r2SCAN on HSE06 geometries predicts that a copper atom occupying an indium lattice site in bixbyite diindium trioxide (#206) (charge 0, spin 1, on the In site with 6 O at a mean 2.18 Å, about S6 symmetry, nucleus: O with 4 In at 2.14 to 2.21 Å, 4.52 Å from the atom with the most spin, mean of 6 alike) has a ¹⁷O NQCC of 1.22 MHz and a N↑ − N↓ in the atom's Voronoi cell of 0.010 electrons. r2SCAN on HSE06 geometries predicts that a vacant titanium site in rutile (titanium(IV) oxide) (charge -1, spin 1/2, about C1 symmetry, nucleus: O with 3 Ti at 1.95 to 1.97 Å, 3.45 Å from the atom with the most spin) (remark: this charge is never the stable one; the state is in doubt) has a ¹⁷O NQCC of 1.50 MHz and a N↑ − N↓ in the atom's Voronoi cell of 0.022 electrons. hybrid DFT (HSE06) gives Al on Hf's site next to interstitial H in monoclinic HfO2 (P21/c) (charge +1, spin 1/2, about C1 symmetry, nucleus: O with 3 Hf at 2.05 to 2.15 Å, 2.61 Å from the atom with the most spin) (remark: a lower, rearranged state exists; the sign means little, as η is near 1) a ¹⁷O NQCC of -0.75 MHz and a quadrupolar asymmetry parameter η$_Q$ of 0.94. r2SCAN on HSE06 geometries predicts that an arsenic atom occupying a silicon lattice site paired with an arsenic atom occupying a silicon lattice site in alpha-quartz silicon(IV) oxide (#154) (charge +1, spin 1/2, about C1 symmetry, nucleus: O with 1 Si at 1.66 Å and 1 As at 1.68 Å, 4.41 Å from the atom with the most spin) (remark: this charge is never the stable one) has a ¹⁷O NQCC of -8.16 MHz and a N↑ − N↓ in the atom's Voronoi cell of 0.016 electrons. r2SCAN on HSE06 geometries gives a magnesium atom occupying a hafnium lattice site in hafnium zirconate (HfZrO$_4$) (#7) (polar orthorhombic phase, Hf and Zr in alternate (001) planes, charge -1, spin 1/2, about C1 symmetry, nucleus: O with 2 Hf at 2.03 to 2.21 Å and 1 Zr at 2.17 Å, 2.6 Å from the atom with the most spin) a ¹⁷O NQCC of 1.80 MHz and a N↑ − N↓ in the atom's Voronoi cell of 0.090 electrons. r2SCAN on HSE06 geometries predicts that a carbon atom occupying an oxygen lattice site in monoclinic zirconium(IV) oxide (#14) (charge +1, spin 1/2, on the O site with 3 Zr at a mean 2.09 Å, about C1 symmetry, nucleus: O with 4 Zr at 2.12 to 2.30 Å, 2.6 Å from the atom with the most spin) (remark: this charge is never the stable one; the sign means little, as η is near 1) has a ¹⁷O NQCC of 1.01 MHz. hybrid DFT (HSE06) predicts that a nitrogen atom occupying an oxygen lattice site in indium gallium zinc oxide (InGaZnO$_4$) (#10) (Ga and Zn ordered in rows, charge +1, spin 1, on the O site with 2 Ga and 2 Zn at a mean 1.99 Å, about Cs symmetry, nucleus: O with 2 Ga at 1.88 to 1.94 Å and 1 Zn at 2.05 Å, 2.83 Å from the atom with the most spin, mean of 2 alike) (remark: this charge is never the stable one; the sign means little, as η is near 1) has a ¹⁷O NQCC of 3.58 MHz and a quadrupolar asymmetry parameter η$_Q$ of 0.90. hybrid DFT (HSE06) predicts that an aluminum atom occupying a silicon lattice site paired with oxygen in an interstitial position in β-trisilicon tetranitride (charge +1, spin 1, about C1 symmetry, nucleus: O with 1 N at 1.45 Å and 1 Al at 1.92 Å, part of the defect, 3.63 Å from the atom with the most spin) (remark: the sign means little, as η is near 1) has a ¹⁷O NQCC of -14.3 MHz and a quadrupolar asymmetry parameter η$_Q$ of 0.91. PBEsol on HSE06 geometries predicts that a vacancy of Hf next to a vacancy of O in HfSiO4 (I41/amd) (charge -3, spin 1/2, about Cs symmetry, nucleus: O with 1 Si at 1.63 Å and 2 Hf at 2.12 to 2.29 Å, 3.31 Å from the atom with the most spin, mean of 2 alike) (remark: the sign means little, as η is near 1) has a ¹⁷O NQCC of 2.78 MHz. r2SCAN on HSE06 geometries gives a carbon atom occupying an oxygen lattice site in magnesium monoxide (MgO) (#225) (charge +3, spin 1/2, about Cs symmetry, nucleus: O with 1 C at 1.43 Å and 5 Mg at 2.11 to 2.41 Å, 1.43 Å from the atom with the most spin, mean of 2 alike) (remark: this charge is never the stable one) a ¹⁷O NQCC of -8.30 MHz and a N↑ − N↓ in the atom's Voronoi cell of 0.099 electrons. r2SCAN on HSE06 geometries predicts that an oxygen atom occupying a carbon lattice site paired with a phosphorus atom occupying a silicon lattice site in 4H-carborundum (#186) (4H polytype, charge +2, spin 1/2, on the hexagonal site of C and the quasi-cubic site of Si, about Cs symmetry, nucleus: O with 3 Si at 1.84 Å, part of the defect, 2.62 Å from the atom with the most spin) has a ¹⁷O NQCC of 6.13 MHz and a N↑ − N↓ in the atom's Voronoi cell of 0.086 electrons. r2SCAN on HSE06 geometries predicts that interstitial O next to interstitial O in α-Al2O3 (R-3c) (charge +2, spin 1, about C1 symmetry, nucleus: O with 1 O at 1.31 Å and 1 Al at 1.80 Å, part of the defect, 2.67 Å from the atom with the most spin) has a ¹⁷O NQCC of -15.2 MHz and a N↑ − N↓ in the atom's Voronoi cell of 0.336 electrons.